Calculated properties

Task: estimate the DFT-r2SCAN result for Mg4NiRh (I422).
Answer: calculated energy gap 0.00 eV